Calculated properties

trigonal Cd6S5Se (space group P3m1, #156), +1.6% biaxial strain in the (10-10) plane
functional: optB88-vdW
energy relative to the unstrained cell: 2.880 meV/atom
mean in-plane stress, positive in tension: 1.097 GPa

wurtzite MgTe (space group P63mc), +3% biaxial strain in the (10-10) plane
functional: PET-MAD-S 1.6 (machine-learned potential)
energy relative to the unstrained cell: 10.15 meV/atom
mean in-plane stress, positive in tension: 1.599 GPa

rhombohedral Lu2O6ScY (space group R3, #146), -1% biaxial strain in the (11-20) plane
functional: DFT (r2SCAN)
energy relative to the unstrained cell: 2.635 meV/atom
mean in-plane stress, positive in tension: -2.524 GPa

tetragonal Ni2Sc2Sn (space group P4/mbm, #127), -0.75% uniaxial strain along [001]
functional: PET-OMAD-S (machine-learned potential)
energy relative to the unstrained cell: 0.206 meV/atom
uniaxial stress, positive in tension: -0.546 GPa

orthorhombic BiBrIn2 (space group Imm2, #44), +2.25% biaxial strain in the (001) plane, other dimensions held
functional: PET-OMat-S (machine-learned potential)
remark: doubtful: it relaxed to a cell whose proportions differ from the given one's by over 8%
energy relative to the unstrained cell: 7.226 meV/atom
mean in-plane stress, positive in tension: 1.504 GPa

rhombohedral C5HfWZr3 (space group R3m, #160), +1.5% uniaxial strain along [11-20]
functional: PET-OMAD-S (machine-learned potential)
energy relative to the unstrained cell: 3.017 meV/atom
uniaxial stress, positive in tension: 5.349 GPa

orthorhombic Co3Fe4Ni (space group Pmm2, #25), +2% biaxial strain in the (010) plane
functional: SevenNet-l3i5 (machine-learned potential)
energy relative to the unstrained cell: 10.23 meV/atom
mean in-plane stress, positive in tension: 7.500 GPa

InGaZnO4 (space group R3m), +1.12% shear strain between [0001] and [1-100]
functional: DFT-PBEsol
energy relative to the unstrained cell: 0.284 meV/atom
shear stress: 0.680 GPa

WMoO6 (space group P21/m), +2% biaxial strain in the (001) plane
functional: DFT-PBE
energy relative to the unstrained cell: 8.071 meV/atom
mean in-plane stress, positive in tension: 4.597 GPa

W3S4Se2, sheet, +1.2% biaxial strain in its plane
functional: Stillinger-Weber (force field)
energy relative to the unstrained cell: 3.908 meV/atom
mean in-plane stress, positive in tension: 1.740 N/m

orthorhombic sodium hydroxide, +1.8% shear strain between [100] and [010]
functional: PET-OMAD-S+D3(BJ) (machine-learned potential)
energy relative to the unstrained cell: -0.798 meV/atom
shear stress: -0.686 GPa

tetragonal HfN8Si5 (space group I-4, #82), +1.6% uniaxial strain along [001], other dimensions held
functional: DFT-PBEsol
energy relative to the unstrained cell: 2.036 meV/atom
uniaxial stress, positive in tension: 4.139 GPa